First-principles data

Formula & Symmetry & System & Method & Remark & Surface energy per unit area [J/m^2] \\
\hline
hcp technetium & - & (0001) face, t$_{film}$ = 13.2 Å & PET-OMat-S (machine-learned potential) & - & 2.1 \\
CuInSSe & P3m1 & (11$\bar{2}$0) face, t$_{film}$ = 8.0 Å & PBE & doubtful: it includes the strain energy of another functional's geometry & 0.2 \\